Calculated properties

crystal, symmetry, case, theory, result
Cs2TeCl4I2, I4/m, "neutral Cl-on-I antisite, 36-atom cell, from the pure elements", DFT (PBEsol), formation enthalpy -0.53 eV
sodium lithium sulfide (NaLiS), P4/nmm, "Pb on the Na site (Pb_Na), doped with 12.5% lead", r2SCAN meta-GGA, lattice parameter a 4.020 Å; lattice constant c 6.766 Å; avg. dopant–NN distance (9 neighbors) 3.020 Å; change in cell volume per atom 4.646 %
L12 MnPt3, -, "Si on the Pt site (Si_Pt), 1 out of 24", LDA (VWN), electron spin polarization in an energy window around EF 44.47 %; M_tot per cell 33.6 Bohr magnetons; maximum local spin moment 3.688 Bohr magnetons
LaCo2AsN(1 0 0) surface, Cmcm, 7.5 Å thick film, r2SCAN meta-GGA, nearest-neighbor distance averaged over all atoms 2.064 Å; distance between the top and bottom atomic planes of the slab 5.927 Å; shortest interatomic distance d_min 1.728 Å